WC run on Sn2Ge2Si3C (space group Pm) (remark: doubtful: it includes the strain energy of another functional's geometry) finished: mixing energy relative to Ge4Si3C and Sn4Si3C in the R3m structure = 22.28 meV per atom